Computed values

Q: What does transition-state theory on HSE06-D3(BJ)//r2SCAN+rVV10 give for triethylaluminium adsorbed on a-SiO2 with a surface OH coverage of 4.1 per nm² (1.45 nm² periodic slab model) (remark: not checked against measurements; one patch of a glass that a learned potential made; the slab has a lower form)?
A: The activation energy of non-dissociative desorption at 250 °C (Arrhenius) is 1.15 eV, the 150 °C rate constant for desorption as the intact molecule, as log10(k/s⁻¹) is 6.1, the 250 °C rate constant for desorption as the intact molecule, as log10(k/s⁻¹) is 8.7, the 350 °C rate constant for desorption as the intact molecule, as log10(k/s⁻¹) is 10.5 and the 450 °C rate constant for desorption as the intact molecule, as log10(k/s⁻¹) is 11.7.

Q: What does transition-state theory on rev-vdW-DF2//r2SCAN+rVV10 give for bis(acetylacetonato)dicarbonylruthenium adsorbed on a full inhibitor layer of (dimethylamino)trimethylsilane (bound by SiMe3(NMe2) → SiC5H14N* + ½ H2; 1.9 per nm²), less one molecule per cell, on clean ruthenium (0001) surface (1.57 nm² periodic slab model) (remark: not checked against measurements; with estimated vibrations)?
A: The activation energy of non-dissociative desorption at 250 °C (Arrhenius) is 2.20 eV, the 150 °C rate constant for desorption as the intact molecule, as log10(k/s⁻¹) is -5.9, the 250 °C rate constant for desorption as the intact molecule, as log10(k/s⁻¹) is -0.8 and the 350 °C rate constant for desorption as the intact molecule, as log10(k/s⁻¹) is 2.6.

Q: What does transition-state theory on optB88-vdW//r2SCAN+rVV10 give for bis(cyclopentadienyl)dimethylhafnium adsorbed on a full inhibitor layer of acetylacetone (enol) (bound by Hacac + NH2* → C5H7O2* + NH3; 3.4 per nm²), less one molecule per cell, on amorphous Si3N4 with 4.3 NH2 and 4.3 NH per nm² (1.16 nm² cell) (remark: not checked against measurements; one patch of a glass that a learned potential made; the slab has a lower form; with estimated vibrations)?
A: The activation energy of non-dissociative desorption at 250 °C (Arrhenius) is 0.92 eV, the 150 °C rate constant for desorption as the intact molecule, as log10(k/s⁻¹) is 6.8, the 250 °C rate constant for desorption as the intact molecule, as log10(k/s⁻¹) is 8.9 and the 350 °C rate constant for desorption as the intact molecule, as log10(k/s⁻¹) is 10.4.

Q: What does transition-state theory on r2SCAN+rVV10 give for HfCl4 adsorbed on a full inhibitor layer of butylphosphonic acid (bound by BuPO3H2 + OH* → PC4H10O3* + H2O; 3.3 per nm²) on amorphous HfO2 with 6.7 OH per nm² (1.19 nm² cell) (remark: not checked against measurements; it binds more strongly between the inhibitors; one patch of a glass that a learned potential made; rates may be too high at low temperature; with estimated vibrations)?
A: The activation energy of non-dissociative desorption at 250 °C (Arrhenius) is 1.23 eV, the log10(A_des / s⁻¹) for molecular desorption at 250 °C is 17.5, the 150 °C rate constant for desorption as the intact molecule, as log10(k/s⁻¹) is 2.8, the 250 °C rate constant for desorption as the intact molecule, as log10(k/s⁻¹) is 5.6 and the 350 °C rate constant for desorption as the intact molecule, as log10(k/s⁻¹) is 7.5.

Task: estimate the transition-state theory on rev-vdW-DF2//r2SCAN+rVV10 result for tricarbonyl(cycloheptatriene)molybdenum adsorbed on a full inhibitor layer of aniline (bound by aniline → C6H6N* + ½ H2; 2.0 per nm²), less one molecule per cell, on clean tungsten (110) surface (1.48 nm² periodic slab model) (remark: not checked against measurements; the adsorbed molecule has taken so much charge that it has all but reacted; with estimated vibrations).
Answer: activation energy of non-dissociative desorption at 250 °C (Arrhenius) 5.44 eV, 150 °C rate constant for desorption as the intact molecule, as log10(k/s⁻¹) -43.2, 250 °C rate constant for desorption as the intact molecule, as log10(k/s⁻¹) -30.8 and 350 °C rate constant for desorption as the intact molecule, as log10(k/s⁻¹) -22.4